BaCaGa (P4/nmm) | rVV10 | D(E) averaged from about 0.2 eV below to about 0.2 eV above EF: 1.687 states/eV per atom
NaGaSi(11-20) surface (P63/mmc, #194), thickness t = 6.1 Å | HISS (remark: doubtful: the gap is so narrow that the bands may be crossed or inverted) | computed smallest valence-to-conduction band gap at the same k-point: 0.405 eV